Simulation summary

formula  space group  theory  result
Ba2RhPt3Sb4  P-4m2  r2SCAN meta-GGA  theoretical energy gap 0.00 eV
ZnMn2O4 (zinc manganese oxide)  I41/a  r2SCAN + spin-orbit coupling  magnetocrystalline anisotropy energy per unit volume -2.51 MJ/m³; MCA energy -0.59 meV per magnetic atom